First-principles data

Crystal & Space group & Theory & Result \\
\hline
Ru2 Ti1 Zn1 & Fm3̄m & DFT (r2SCAN) & volumetric mass density 9.45 g/cc; formation energy ΔE_cp relative to the most competing phases 102 meV/atom; cohesive energy (E_coh) 5.06 eV atom⁻¹; total DOS at the Fermi energy 1.35 per eV per atom \\
Al3 Ga1 P4 & P6₃mc & r²SCANh & calculated band gap 2.29 eV \\
Ag2 Co1 Te2 & Ibam & DFT (r2SCAN) & volumetric mass density 8.06 g/cc; formation energy ΔE_cp relative to the most competing phases 101 meV/atom; cohesive energy (E_coh) 3.01 eV atom⁻¹; total DOS at the Fermi energy 0.39 per eV per atom \\
Ce1 N2 Sr1 & I4₁/amd & DD-r²SCANH with spin-orbit coupling & calculated band gap 1.73 eV \\